First-principles data

ωB97M-V//ωB97X-D3(BJ) run on gas-phase protolysis Mo((CH3)3CN)2Cl2 + N2H4 → Mo((CH3)3CN)2(NH2NH)Cl + HCl (remark: this method missed its lab check on activation energies) finished: transition-state enthalpy at 298 K (relative to the separated reactants, singlet path, step 1 of 2) = -3.0 kJ/mol
ωB97M-V//ωB97X-D3(BJ) run on protonolysis reaction TaI5 + HN(CH3)2 → Ta(N(CH3)2)I4 + HI in the gas phase (remark: this method missed its lab check on activation energies; part of the path wasn't followed, so the barrier may be higher) finished: transition-state enthalpy at 298 K (relative to the separated reactants, singlet path, step 1 of 2) = 14.8 kJ/mol
PBE0-D3(BJ)//ωB97X-D3(BJ) run on gas-phase protolysis Pt(CH3)2(cod) + PH3 → Pt(CH3)(PH2)(cod) + CH4, cod: 1,5-cyclooctadiene (remark: the same calculation in ωB97M-V missed its lab check on activation energies) finished: transition-state enthalpy at 298 K (relative to the separated reactants, singlet path, step 1 of 2) = 76.7 kJ/mol
PW6B95-D3(BJ)//ωB97X-D3(BJ) run on gas-phase reaction Ti(N(CH3)2)4 + SiH3NHSiH3 → Ti(N(SiH3)2)(N(CH3)2)3 + HN(CH3)2, second reactant: a molecular model of an imide bridge; surface modeled: silicon nitride (remark: not checked against measurements; one step's saddle wasn't found in DFT) finished: transition-state enthalpy at 298 K (relative to the separated reactants, singlet path, step 2 of 2) = 28.1 kJ/mol
ωB97M-V//ωB97X-D3(BJ) run on gas-phase protolysis WH2Cp2 + PH3 → WH2(PH2)Cp + CpH (remark: this method missed its lab check on activation energies) finished: transition-state enthalpy at 298 K (relative to the separated reactants, singlet path, step 1 of 2) = 182.0 kJ/mol
PW6B95-D3(BJ)//ωB97X-D3(BJ) run on gas-phase protolysis Pt(MeCp)(CH3)2Cl + HCl → Pt(MeCp)(CH3)Cl2 + CH4 (remark: the same calculation in ωB97M-V missed its lab check on activation energies; a run didn't converge) finished: transition-state enthalpy at 298 K (relative to the separated reactants, singlet path, step 1 of 2) = 119.1 kJ/mol
r2SCAN-D4//ωB97X-D3(BJ) run on homogeneous gas-phase silylation step Pt(CH3)2(CO)2 + Si2H6 → Pt(SiH3)(CH3)(CO)2 + SiH3CH3 (remark: not checked against measurements; a far lower saddle may exist) finished: transition-state enthalpy at 298 K (relative to the separated reactants, singlet path, step 2 of 2) = 91.1 kJ/mol
PW6B95-D3(BJ)//ωB97X-D3(BJ) run on oxidative addition reaction Ni(CO)3 + PH3 → NiH(PH2)(CO)3 in the gas phase (remark: the same calculation in ωB97M-V missed its lab check on activation energies; a far lower saddle may exist) finished: transition-state enthalpy at 298 K (relative to the separated reactants, singlet path, step 2 of 2) = 113.6 kJ/mol
PW6B95-D3(BJ)//ωB97X-D3(BJ) run on ligand exchange between RhH(CO)4 and SiH3N(CH3)2 to give Rh(N(CH3)2)(CO)4 and SiH4 in the gas phase (remark: not checked against measurements; DFT didn't confirm the whole path; part of the path wasn't followed, so the barrier may be higher) finished: transition-state enthalpy at 298 K (relative to the separated reactants, singlet path) = 170.8 kJ/mol
ωB97M-V//ωB97X-D3(BJ) run on protonolysis reaction PtF6 + (CH3)2NNH2 → Pt(CH3N(CH3)NH)F5 + HF in the gas phase (remark: this method missed its lab check on activation energies; one step's saddle wasn't found in DFT; strong spin-orbit coupling is left out) finished: transition-state enthalpy at 298 K (relative to the separated reactants, singlet path, step 2 of 2) = -459.6 kJ/mol
PW6B95-D3(BJ)//ωB97X-D3(BJ) run on gas-phase silylation Rh(hfac)(CO)2 + SiHCl3 → Rh(SiCl3)(CO)2 + Hhfac, Hhfac: hexafluoroacetylacetone (enol), hfac: hexafluoroacetylacetonate (remark: not checked against measurements) finished: transition-state enthalpy at 298 K (relative to the separated reactants, singlet path, step 2 of 2) = 94.2 kJ/mol
r2SCAN-D4//ωB97X-D3(BJ) run on homogeneous gas reaction in which W(CH3)3F3 and Al(CH3)3 swap ligands to yield W(CH3)4F2 and Al(CH3)2F (remark: not checked against measurements) finished: transition-state enthalpy at 298 K (relative to the separated reactants, singlet path, step 1 of 2) = -52.4 kJ/mol